First-principles data

transition-state theory on HSE06-D3(BJ)//r2SCAN+rVV10 predicts that the reaction O-H* + Hf(OtBu)4 → O-Hf(OtBu)3* + tBuOH (Hf(OtBu)4 = tetrakis(tert-butoxo)hafnium) at a full inhibitor layer of butylphosphonic acid (bound by BuPO3H2 + OH* → PC4H10O3* + H2O; 3.3 per nm²) on amorphous HfO2 with 6.7 OH/nm² (1.19 nm² periodic slab, gas held at 10 Pa) (remark: not checked against measurements; crowded by its periodic images; from a constrained structure, not a true saddle; one patch of a glass that a learned potential made; other bonds change too; with estimated vibrations) has a lg(k/s⁻¹) for the reaction starting from the adsorbed state, 250 °C of -61.3. transition-state theory on HSE06-D3(BJ)//r2SCAN+rVV10 predicts that the reaction N-H* + butanal → N-(butanal·H)* on beta-Si3N4 (0001) with 6.0 OH and 6.0 NH groups per nm² (1.50 nm² periodic slab, gas held at 10 Pa) (remark: r2SCAN+rVV10 missed its lab check on sticking probabilities; a lower path may exist; the slab has a lower form; with estimated vibrations) has a lg(k/s⁻¹) for the reaction starting from the adsorbed state, 250 °C of -12.3. transition-state theory on rev-vdW-DF2//r2SCAN+rVV10 gives the reaction Ru(EtCp)(dmpd) → Ru(EtCp)* + dmpd* (Ru(EtCp)(dmpd) = (2,4-dimethylpentadienyl)(ethylcyclopentadienyl)ruthenium) at a full inhibitor layer of ethanol (bound by EtOH → C2H5O* + ½ H2; 6.7 per nm²) on clean (100)-oriented TiN surface (1.78 nm² periodic slab, gas held at 10 Pa) (remark: not checked against measurements; a surface atom is drawn up, over an unknown barrier; from a constrained structure, not a true saddle; with estimated vibrations) a lg(k/s⁻¹) for the reaction starting from the adsorbed state, 250 °C of -59.0. transition-state theory on optB88-vdW//r2SCAN+rVV10 gives the reaction O-H* + Ru(chd)(CO)3 → O-Ru(CO)3(chd·H)* (Ru(chd)(CO)3 = tricarbonyl(1,3-cyclohexadiene)ruthenium) at a full inhibitor layer of butylphosphonic acid (bound by BuPO3H2 + OH* → PC4H10O3* + H2O; 3.4 per nm²) on amorphous SiO2 with 4.1 OH/nm² (1.45 nm² periodic slab, gas held at 10 Pa) (remark: not checked against measurements; from a constrained structure, not a true saddle; one patch of a glass that a learned potential made; the slab has a lower form; with estimated vibrations) a lg(k/s⁻¹) for the reaction starting from the adsorbed state, 250 °C of -36.5. transition-state theory on optB88-vdW//r2SCAN+rVV10 predicts that the reaction [C5H7O2]* + Ru(chd)(CO)3 → [C5H7O2]Ru(chd)(CO)2* + CO (Ru(chd)(CO)3 = tricarbonyl(1,3-cyclohexadiene)ruthenium) at a full inhibitor layer of acetylacetone (enol) (bound by Hacac → C5H7O2* + ½ H2; 2.5 per nm²) on bare Ru(0001) (1.57 nm² cell, gas at 10 Pa) (remark: not checked against measurements; an unconfirmed saddle; with estimated vibrations) has a lg(k/s⁻¹) for the reaction starting from the adsorbed state, 250 °C of -6.2. transition-state theory on rev-vdW-DF2//r2SCAN+rVV10 gives the reaction O-H* + MoCl5 → O-MoCl4* + HCl at a full inhibitor layer of CF3C2H4SH (bound by CF3C2H4SH + OH* → C3H4SF3* + H2O; 2.7 per nm²) on amorphous Al2O3 with 7.2 OH per nm² (1.11 nm² cell, gas at 10 Pa) (remark: not checked against measurements; an unconfirmed saddle; one patch of a glass that a learned potential made; other bonds change too; the slab has a lower form; with estimated vibrations) a lg(k/s⁻¹) for the reaction starting from the adsorbed state, 400 °C of -1.2. transition-state theory on rev-vdW-DF2//r2SCAN+rVV10 predicts that the reaction HfCp(NMe2)3 → Hf(C5H5)(NMe2)2* + NMe2* (HfCp(NMe2)3 = (cyclopentadienyl)tris(dimethylamido)hafnium) at a full inhibitor layer of acetylacetone (enol) (bound by Hacac → C5H7O2* + ½ H2; 2.7 per nm²) on clean tungsten (110) surface (1.48 nm² periodic slab, gas held at 10 Pa) (remark: not checked against measurements; from a constrained structure, not a true saddle; with estimated vibrations) has a lg(k/s⁻¹) for the reaction starting from the adsorbed state, 250 °C of -50.5.